Computed values

[r²SCAN] O4ScV [P2/c, monoclinic], 3 GPa: longest O–neighbour distance in the first coordination sphere = 1.858 angstrom, relative change in volume ΔV/V0 = -1.883 %
[GGA-PBEsol] BiCsF6Tl2 [R3, rhombohedral]: G_Hill = 5.17 GPa, isotropic Young's modulus in the Voigt–Reuss–Hill (VRH) scheme = 14.21 GPa, C11 = 39.23 GPa, C12 = 30.43 GPa, C13 = 13.66 GPa
[r²SCAN] C49-Si2Ti (remark: without LO-TO splitting): highest phonon wavenumber at q = 0 (without LO–TO splitting) = 474 cm⁻¹
[PET-OMat-S (machine-learned potential)] NiSi2Zr [P4/nmm, tetragonal]: volume = 15.2 Å³/atom